Compound  Symmetry  System  Functional  Remark  Electron effective mass m* [m_0]
SnTiHfS6  Cm  -  r2SCAN+D3(BJ)  -  0.70
Sr3BaSb2O  I4mm  -  DFT (PBEsol)  -  0.17
Hf2ZrS4Se2  Cm  -  HSE06+D3  doubtful  0.57
Ba6Au3SbAs2  Immm  -  r2SCAN+D4  doubtful  0.17
CsKO8BrCl  R3m  -  mTASK  doubtful  2.10
MgCaP2Se6  R3  two-dimensional crystal, N = 2 layers  vdW-DF-cx  -  0.49
Sr6SeTe5  C2/m  -  r2SCAN+SOC  doubtful  0.36
CaOCl  C2/m  -  HISS  -  1.14
PtSnS4  P2/m  -  r2SCAN+D3(BJ)-ATM+SOC  -  0.55
In2BeSiN4  I-42m  -  EV93  -  0.22
PbCsBr3  Cmcm  -  DFT (PBEsol)  -  0.61
SrBaCl4  R-3m  -  DFT (PBEsol)  doubtful  0.38
SrSbO2Cl  Cmcm  -  vdW-DF2  -  0.74
PtSn4S3Se7  Cm  -  SCAN+rVV10  doubtful: differences from other cells or methods may come from unequal k-meshes, smearings or other settings  0.66
BiSbSe3  Pmn2_1  two-dimensional crystal, N = 2 layers  r2SCAN+D3(BJ)  -  0.19
Zr2I2BrCl  P1  -  rVV10  doubtful  0.86